DFT results

Task: estimate the hybrid DFT (HSE06) result for tellurium replacing magnesium in rock salt magnesium selenide (1/27 substitution).
Answer: substitutional energy 5.1 eV

Task: estimate the PET-OMAD-S (machine-learned potential) result for As substituting for Se (site 2 of 2) in Cu2CdSnSSe3 (Cm) (1 in 12).
Answer: substitutional energy 1.0 eV

Q: What does DFT-LDA give for tellurium replacing selenium (next to 1 In and 3 Sn) in In₃Sn₃Se₈ (R-3m, #166) (1/16 substitution) (remark: doubtful: it includes the strain energy of another functional's geometry)?
A: The substitutional energy is 0.4 eV.

Q: What does DFT (r2SCAN) give for copper replacing magnesium (site 2 of 2) in Mg₂CdZn₃Te₆ (P1, #1) (1/4 substitution)?
A: The substitutional energy is 2.5 eV.

Task: estimate the HSE06+D3(BJ) result for niobium replacing tungsten (site 2 of 2) in W₂TiMoSe₈ (Cm, #8) (1/4 substitution).
Answer: substitutional energy -0.9 eV

Q: What does MACE-MPA-0 (machine-learned potential) give for indium replacing aluminum in La₅Pd₂Al (Fmmm, #69) (1/4 substitution)?
A: The substitutional energy is -0.4 eV.

Task: estimate the SCAN+rVV10 result for gold replacing platinum in MgLaPtGe₂ (I-4m2, #119) (1/5 substitution) (remark: doubtful: it includes the strain energy of another functional's geometry).
Answer: substitutional energy 0.8 eV

Q: What does hybrid DFT (HSE06) give for indium replacing gallium (site 2 of 3) in Zr₂RuGa₈ (P4/mmm, #123) (1/32 substitution) (remark: doubtful: it includes the strain energy of another functional's geometry)?
A: The substitutional energy is 0.4 eV.

Task: estimate the MS-B86bl result for niobium replacing molybdenum in a sheet of molybdenum ditelluride (1/12 substitution) (remark: doubtful: it includes the strain energy of another functional's geometry).
Answer: substitutional energy -0.5 eV

Q: What does DFT (r2SCAN) give for Sn substituting for Ir (site 2 of 4) in monoclinic BaIrO3 (C2/m) (1 in 6)?
A: The substitutional energy is -1.9 eV.

Task: estimate the hybrid DFT (HSE06) result for tungsten replacing scandium in Mg₆LaSc (P4/mmm, #123) (1/4 substitution) (remark: doubtful: it includes the strain energy of another functional's geometry).
Answer: substitutional energy 3.7 eV

Q: What does hybrid DFT (HSE06) give for silver replacing magnesium in SrMg₂AuGa (I4mm, #107) (1/10 substitution)?
A: The substitutional energy is 0.2 eV.

Q: What does PET-MAD-S 1.6 (machine-learned potential) give for Si substituting for P in AgIn3P2Se2 (P-4m2) (1 in 8)?
A: The substitutional energy is 1.5 eV.

Task: estimate the DFT (PBEsol) result for lead replacing indium in Sc₆In₂O (Fm-3m, #225) (1/8 substitution).
Answer: substitutional energy 0.1 eV

Task: estimate the DFT (PBEsol) result for sulfur replacing chlorine in CuH₃NCl (I2₁3, #199) (1/8 substitution).
Answer: substitutional energy 1.8 eV

Q: What does hybrid DFT (HSE06) give for Sn substituting for Ti (3-fold site) in Ti8C5 (R-3m) (1 in 16)?
A: The substitutional energy is 2.5 eV.

Task: estimate the DFT (r2SCAN) result for ruthenium replacing iridium (4-fold site) in Y₂Ir₃PdGa₄ (C222, #21) (1/9 substitution).
Answer: substitutional energy 0.7 eV

Task: estimate the DFT (r2SCAN) result for mercury replacing aluminum (next to 9 Al and 3 Cu) in Ag₃Cu₂Al₃ (R3m, #160) (1/12 substitution).
Answer: substitutional energy 0.9 eV

Task: estimate the rev-vdW-DF2 result for As substituting for Te in 2H-WTe2 (P63/mmc) (1 in 16).
Answer: substitutional energy 0.6 eV

Q: What does r2SCAN+SOC give for W substituting for Ta in Ti3TaIn2C2 (P3m1) (1 in 4) (remark: doubtful: it includes the strain energy of another functional's geometry)?
A: The substitutional energy is 1.0 eV.

Task: estimate the PET-OMat-S (machine-learned potential) result for Zr substituting for Sc in ScCu2Si2 (I4/mmm) (1 in 5).
Answer: substitutional energy 0.0 eV

Task: estimate the HSE06+D3(BJ) result for silicon replacing tin in SnSe₅ (C2/m, #12) (1/6 substitution) (remark: doubtful: it includes the strain energy of another functional's geometry).
Answer: substitutional energy 0.0 eV

Task: estimate the DFT (r2SCAN) result for platinum replacing iridium in Ti₄IrAu (P4/mmm, #123) (1/4 substitution).
Answer: substitutional energy 0.2 eV

Task: estimate the hybrid DFT (HSE06) result for Au substituting for Ag in LiAgGa2S4 (I-4) (1 in 4) (remark: doubtful: it includes the strain energy of another functional's geometry).
Answer: substitutional energy 0.7 eV